Simulation summary

* the reaction Al(Me-amd)I* → AlI* + Me-amd* on Al-terminated Ni2Al3(10-11), Me-amd: N,N'-dimethylacetamidinate: harmonic transition-state theory on rev-vdW-DF2 (remark: this method missed its lab check on barriers) log10 of the forward rate constant in s⁻¹ (200 °C) 5.8, log10 of the forward rate constant in s⁻¹ (300 °C) 7.3, log10 of the forward rate constant in s⁻¹ (400 °C) 8.3, log10 of the backward rate constant in s⁻¹ (300 °C, per site at unit coverages) 6.1
* cristobalite-like GeSe2 [I-42d], Cu on Ge's site: G₀W₀@r²SCAN + r²SCAN+rVV10 relaxation energies (remark: less sure for a partly filled d or f shell; a charge may not be stable; an unsure finite-size correction; not converged with the cell's size; not checked against measurements) transition level above valence band (-2/-3) 2.55 eV
* amorphous In-Zn oxide (In:Zn = 1:2), Zn atom (bonded to 4 O at 1.94 to 2.17 Å), defect-free, quenched sample 3: HSE06 on r²SCAN geometries (remark: such values missed their lab check; a learned potential made the glass) quadrupole coupling C_Q of ⁶⁷Zn 22.8 MHz
* gas-phase oxidative addition CuCp + SiH2Cl2 → CuH(SiHCl2)Cp: ωB97M-V//ωB97X-D3(BJ) (remark: this method missed its lab check on transition metals' reaction enthalpies; a species has a lower, rearranged form; a species is a high-lying triplet, not what would really form) reaction enthalpy at 298 K 159.7 kJ/mol, Gibbs energy of reaction at 100 °C and 1 bar 200.1 kJ/mol, Gibbs energy of reaction at 200 °C and 1 bar 212.6 kJ/mol, Gibbs energy of reaction at 300 °C and 1 bar 225.0 kJ/mol, Gibbs energy of reaction at 400 °C and 1 bar 237.4 kJ/mol
* Ti substituting for Sc at the Al3Sc(111)/N-terminated TiN(111) coincidence interface, one solute atom per 0.87 nm², matched at 1:4 surface cells, rotated by 0°, TiN strained by -3.4% and -3.4%: DFT-r2SCAN (remark: not checked against measurements; an idealized interface, with no sites tried inside the TiN; the conductor would break within itself first) free-surface segregation energy from a substitutional site in bulk Al3Sc (negative if bound) (solute on the TiN fracture surface) -2.10 eV
* (La, H)-codoped ZrO2 in the antipolar Pbca structure (6.25% cation and 3.12% anion substitution, respectively), stress-free, one quasi-random Zr30La2O62H2 cell: r²SCAN+rVV10 (remark: not checked against measurements) energy relative to the polar Pca21 phase -7.4 meV per formula unit
* an adlayer of RhCp on Rh(100), 1.82 nm² cell: optB88-vdW//rev-vdW-DF2 (remark: not checked against measurements; at best metastable in rev-vdW-DF2) mean formation energy per adsorbate (4.4 per nm², against Rh(s), CH4(g) and H2(g)) 4.89 eV
* diamond (carbon), substitutional vanadium, charge 0, spin 1/2, about D2d symmetry, nucleus: C with 3 C at 1.50 to 1.51 Å and 1 V at 1.81 Å, 1.81 Å from the atom with the most spin, mean of 4 alike: r²SCAN on HSE06 geometries (remark: in a test radical the isotropic part was over 25% off the all-electron value) isotropic ¹³C hyperfine coupling a -15.1 MHz, axial ¹³C hyperfine coupling b (A∥ = a + 2b) -0.66 MHz
* diamond cubic Si [Fd-3m], Pt on Si's site next to Te on Si's site, charge 0: DFT-r2SCAN (remark: such values missed their lab check; the ground state's spin is unsure; one k-point can split like atoms by about 0.3 eV; the frozen core may make Si's shifts 10 to 20% too large) initial-state Si 2p binding-energy shift from the perfect crystal (one atom 4.0 Å from the defect's centre, the higher in value of 2 sorts there) 0.15 eV, initial-state Si 2p binding-energy shift from the perfect crystal (one atom 4.1 Å from the defect's centre) -0.17 eV, initial-state Si 2p binding-energy shift from the perfect crystal (one atom 4.9 Å from the defect's centre, the lower in value of 2 sorts there) -0.34 eV, initial-state Si 2p binding-energy shift from the perfect crystal (mean over 2 atoms 4.9 Å from the defect's centre, the higher in value of 2 sorts there) -0.23 eV
* an O vacancy near the interface of nitrided SiO2 on the polar faces of 4H-SiC, 5.6 Å into the amorphous SiO2 from interface 1, the Si face, (0001), of 4H-SiC against nitrided SiO2, total charge 0, reaction: Si-Si + HF → Si-F + H-Si: RPBE (remark: one path at one site in one model; may include a change elsewhere in the stack; more than one step, with one saddle converged; not checked against measurements) energy of the transition state relative to the neutral site alone and HF in the gas 1.74 eV
* alpha-Al2O3 [R-3c], Mg on Al's site next to Mg on Al's site, charge +1, spin 3/2, about C1 symmetry: r²SCAN on HSE06 geometries (remark: the ground state is unsure) net spin on all the Al atoms -0.04 electrons, net spin on all the Mg atoms 0.00 electrons, net spin on all the O atoms 3.04 electrons
* bilayer of BiTeI (Te-Bi-I from the bottom) in AbC BaC stacking, sites lettered from the bottom, anions in capitals: HSE06-D3(BJ) on r²SCAN+rVV10 geometries (remark: not checked against measurements; sensitive to the layer spacing, which this method didn't relax) energy relative to AbC AcB stacking -5.64 meV per unit cell